Computed values

Crystal, Symmetry, Functional, Result
triclinic Bi2V3(PO4)6, "P1, triclinic", r²SCAN+U, mean Bader atomic volume of bismuth 19.6 Å³; mean Bader atomic volume of vanadium 6.9 Å³; mean Bader atomic volume of phosphorus 2.8 Å³; mean Bader atomic volume of oxygen 15.2 Å³
monoclinic La4GaTe3, "P2/c, monoclinic", r²SCAN+rVV10, mean Bader atomic volume of lanthanum 25.1 Å³; mean Bader atomic volume of gallium 38.3 Å³; mean Bader atomic volume of tellurium 42.9 Å³
rhombohedral Ta2Co3Zn2, "R-3m, rhombohedral", r2SCAN, mean Bader atomic volume of tantalum 14.2 Å³; mean Bader atomic volume of cobalt 13.5 Å³; mean Bader atomic volume of zinc 14.3 Å³
rhombohedral Nb4GaC2, "R-3m, rhombohedral", r2SCAN, mean Bader atomic volume of niobium 14.6 Å³; mean Bader atomic volume of gallium 19.8 Å³; mean Bader atomic volume of carbon 11.2 Å³
tetragonal Y2Co2B2CN, "P4mm, tetragonal", r2SCAN, mean Bader atomic volume of yttrium 12.8 Å³; mean Bader atomic volume of cobalt 11.8 Å³; mean Bader atomic volume of boron 6.7 Å³; mean Bader atomic volume of carbon 15.8 Å³; mean Bader atomic volume of nitrogen 14.2 Å³
CoMnTe, F-43m, r2SCAN, mean Bader atomic volume of cobalt 13.2 Å³; mean Bader atomic volume of manganese 12.3 Å³; mean Bader atomic volume of tellurium 24.4 Å³
monoclinic Co3TeO6, "C2/c, monoclinic", r²SCAN+U, mean Bader atomic volume of cobalt 9.9 Å³; mean Bader atomic volume of tellurium 8.6 Å³; mean Bader atomic volume of oxygen 12.4 Å³
orthorhombic Cs3F5, "Fdd2, orthorhombic", r2SCAN, mean Bader atomic volume of cesium 34.0 Å³; mean Bader atomic volume of fluorine 16.2 Å³
tetragonal La5Al4Br4, "I4/mcm, tetragonal", r²SCAN+rVV10, mean Bader atomic volume of lanthanum 24.8 Å³; mean Bader atomic volume of aluminum 24.9 Å³; mean Bader atomic volume of bromine 30.5 Å³
trigonal KNpVCl6, "P-31c, trigonal", r²SCAN+U, mean Bader atomic volume of potassium 22.4 Å³; mean Bader atomic volume of neptunium 21.4 Å³; mean Bader atomic volume of vanadium 11.6 Å³; mean Bader atomic volume of chlorine 34.4 Å³
monoclinic Tl3BiSc2S6, "C2/m, monoclinic", r2SCAN, mean Bader atomic volume of thallium 28.9 Å³; mean Bader atomic volume of bismuth 21.4 Å³; mean Bader atomic volume of scandium 10.4 Å³; mean Bader atomic volume of sulfur 27.8 Å³
monoclinic CoNi8Rh4, "C2/m, monoclinic", r2SCAN, mean Bader atomic volume of cobalt 10.3 Å³; mean Bader atomic volume of nickel 10.6 Å³; mean Bader atomic volume of rhodium 14.4 Å³
rhombohedral YMg2Au4Zn, "R-3m, rhombohedral", r2SCAN, mean Bader atomic volume of yttrium 15.4 Å³; mean Bader atomic volume of magnesium 5.9 Å³; mean Bader atomic volume of gold 27.8 Å³; mean Bader atomic volume of zinc 12.5 Å³
orthorhombic ScCrB4, "Pbam, orthorhombic", r2SCAN, mean Bader atomic volume of scandium 9.4 Å³; mean Bader atomic volume of chromium 9.0 Å³; mean Bader atomic volume of boron 8.9 Å³
rhombohedral Rb2NpW3O12, "R-3m, rhombohedral", r²SCAN+U, mean Bader atomic volume of rubidium 30.6 Å³; mean Bader atomic volume of neptunium 16.4 Å³; mean Bader atomic volume of tungsten 8.5 Å³; mean Bader atomic volume of oxygen 15.7 Å³
monoclinic Cs2AuF6, "C2/m, monoclinic", r2SCAN, mean Bader atomic volume of cesium 33.1 Å³; mean Bader atomic volume of gold 13.2 Å³; mean Bader atomic volume of fluorine 15.5 Å³
monoclinic Rh5Ir2Pt5, "C2/m, monoclinic", r2SCAN, mean Bader atomic volume of rhodium 13.4 Å³; mean Bader atomic volume of iridium 15.0 Å³; mean Bader atomic volume of platinum 15.3 Å³
monoclinic C8H14Br2N2O2, "P2_1/c, monoclinic", r²SCAN+rVV10, mean Bader atomic volume of carbon 7.8 Å³; mean Bader atomic volume of hydrogen 5.7 Å³; mean Bader atomic volume of oxygen 16.4 Å³; mean Bader atomic volume of nitrogen 14.1 Å³; mean Bader atomic volume of bromine 36.0 Å³
hexagonal Fe3GaAs, "P-6m2, hexagonal", r2SCAN, mean Bader atomic volume of iron 11.7 Å³; mean Bader atomic volume of gallium 14.3 Å³; mean Bader atomic volume of arsenic 20.6 Å³
monoclinic Ba2CeSbO6, "C2/m, monoclinic", r²SCAN+U, mean Bader atomic volume of barium 23.7 Å³; mean Bader atomic volume of cerium 16.8 Å³; mean Bader atomic volume of antimony 8.9 Å³; mean Bader atomic volume of oxygen 14.4 Å³
monoclinic Ca3Pt2P4, "C2/m, monoclinic", r2SCAN, mean Bader atomic volume of calcium 13.1 Å³; mean Bader atomic volume of platinum 25.5 Å³; mean Bader atomic volume of phosphorus 21.1 Å³
monoclinic U2Pu3O10, "C2/m, monoclinic", r²SCAN+U, mean Bader atomic volume of uranium 15.8 Å³; mean Bader atomic volume of plutonium 15.5 Å³; mean Bader atomic volume of oxygen 12.2 Å³
orthorhombic BaCa2ZnO4, "Cmcm, orthorhombic", r2SCAN, mean Bader atomic volume of barium 23.0 Å³; mean Bader atomic volume of calcium 11.8 Å³; mean Bader atomic volume of zinc 10.1 Å³; mean Bader atomic volume of oxygen 15.6 Å³
Y6SiSe2S3, C2/m, r2SCAN, mean Bader atomic volume of yttrium 15.7 Å³; mean Bader atomic volume of silicon 32.8 Å³; mean Bader atomic volume of selenium 31.1 Å³; mean Bader atomic volume of sulfur 28.0 Å³